First-principles data

Q: What does RPBE//r2SCAN+rVV10 give for the etch step (*O)2SiF2 + ClF3(g) → (*O)SiF3 + *OClF2 (ClF3 breaking the Si-O back bond) on a-SiO₂ with a surface fluorine concentration of 4.1 at./nm² (Si center, neighbors before reaction F (1.56 Å), F (1.58 Å), O (1.60 Å) and O (1.61 Å), scission of the 1.61 Å bond, 1.45 nm² cell) (remark: r2SCAN+rVV10 missed its lab check on barriers; a lower path may exist; one patch of a glass that a learned potential made; one site of one small amorphous model; the surface is metastable, as it has a lower form)?
A: The activation barrier relative to the adsorbed reactants is 0.66 eV, the E(TS) − E(separated reactants) is 1.12 eV, the reverse activation energy is 0.72 eV and the effective barrier (largest energy rise from an earlier to a later state along the pathway) is 1.12 eV.

Task: estimate the r2SCAN+rVV10 result for a Cl atom (bonded to 3 Co of the surface) of the adsorbed product of the step WCl5 → WCl4* + Cl* on bare (0001)-oriented cobalt surface (surface coverage 1.19 nm⁻²) (remark: the program warned about the relaxation's electronic state; the product may have lower forms).
Answer: smallest r(Cl–Co) to a substrate atom 2.32 Å, d_max(Cl–Co) to the surface 2.36 Å and Δz above the uppermost heavy atom of the adsorbate-free surface 1.9 Å

Task: estimate the r2SCAN+rVV10 result for Sc/V co-substituted Pca2₁ HfO₂ (Sc on 9.38% of cation sites, V on 9.38% of cation sites) (σ = 0, single SQS configuration, Hf₂₆Sc₃V₃O₆₄).
Answer: average clamped static dielectric constant 29.6, long-axis (a) static dielectric constant, strain-clamped 26.6, κ along b (static, fixed strain) 30.4 and static dielectric tensor component ε33 at fixed strain, with 3 along the polar axis c 31.9

Task: estimate the ωB97M-V//r2SCAN+rVV10 result for the reaction Ge-H* + Zr(NMe2)4 → Ge-NMe2* + ZrH(NMe2)3 (ligand's swap with surface hydrogen) on Ge(100)-(2×1), with one H on each dimer atom (1.28 nm² cell) (remark: not checked against measurements).
Answer: activation barrier relative to the adsorbed state 0.84 eV, apparent activation energy (TS relative to the separated reactants) 0.03 eV, reverse reaction barrier relative to the adsorbed product state 0.59 eV and overall barrier height, largest energy difference between any state and a later, higher one, counting desorption 1.54 eV

Q: What does r2SCAN+rVV10 give for polar orthorhombic (Pca21) HfO2 with Gd on 12.5% of the cation sites and F on 6.25% of the anion sites (stress-free, one quasi-random Hf28Gd4O60F4 cell, lowest unconstrained path found for polarization reversal in 32 formula units) (remark: not checked against measurements)?
A: The energy barrier to polarisation reversal, ΔEb is 59.8 meV per formula unit.

Q: What does r²SCAN give for an O atom (bonded to 4 Zn; 2.85 Å from the defect) at an O vacancy holding one H (charge -1; as H on metal; the missing O was bonded to 1 Ga and 2 Zn; nearest metals Ga at 1.5 Å, Zn at 1.5 Å, Zn at 1.9 Å, Zn at 3.1 Å and Zn at 3.2 Å) in amorphous Ga-Zn oxide (Ga:Zn = 1:5) (remark: not checked against measurements; a learned potential made the glass; it may ionize in a larger cell; metals trap two of the electrons, and in HSE06 such forms are almost never as stable as charge +1; without the cell's charged background, about 0.2 eV higher per unit of positive charge; with the core hole its sign may differ)?
A: The initial-state oxygen 1s core-electron binding energy minus its mean value in the film without defects is -0.20 eV and the initial-state O 1s core-level binding energy shift relative to the same atom in the defect-free structure is 0.06 eV.

Q: What does ωB97M-V/C-PCM//B3LYP-D4 give for Ge–O bond cleavage in Ge(OH)-OGeOH (a cluster model of GeO) by HF₂⁻ in aqueous solution (1 M etchant, 3 more waters treated explicitly, associative channel) (remark: this method missed its lab check; the change with temperature is unreliable)?
A: The log₁₀(k_TST/s⁻¹) per bond (80 °C, [etchant] = 1 M) is 3.9.

Task: estimate the PBE0-D3(BJ)/SMD//B3LYP-D4 result for the oxidation of the Si–Si bond in the silicon cluster model SiH(SiH₃)₂-SiH₃ by HO₂⁻ in aqueous solution (2 extra explicit H2O, [etchant] = 1 M, multistep oxidation pathway) (remark: this method missed its lab check).
Answer: Gibbs free energy of association of the separated reactants into the reactant complex at 25 °C 33.9 kJ/mol, Gibbs free energy of the first transition state (Si-O bond formation) relative to the separated reactants at 25 °C 38.9 kJ/mol, relative Gibbs energy of the intermediate (bond unbroken, 25 °C, separated reactants = 0) 25.7 kJ/mol, relative Gibbs energy of TS2 at 25 °C (forming Si-O, breaking Si-Si and O-O, transferring H, separated reactants = 0) 50.3 kJ/mol and Gibbs free energy change from the separated reactants to the product complex at 25 °C -458.2 kJ/mol